[r2SCAN+rVV10] RbMo3O9 in C2/m: bulk modulus = 52 GPa